Computed values

In3GaAlAs3Sb2 (Cm) | DFT (PBEsol) | mixing enthalpy with respect to R3m Ga4AlAs3Sb2 and R3m In4AlAs3Sb2: 6.930 meV/atom